DFT results

Formula; Space group; Method; Result
Sr₃Sn₂O₇; I4/mmm; r2SCAN; splitting of the top two valence bands 0.03 eV
CaSc₃Ag₄; P4/mmm; r2SCAN; "Sc 3d PDOS per atom integrated over occupied states 1.9; Sc 3d-band center vs. EF (occupied states) -1.59 eV; Ag 4d PDOS per atom integrated over occupied states 9.8; Ag 4d-band center vs. EF (occupied states) -5.24 eV"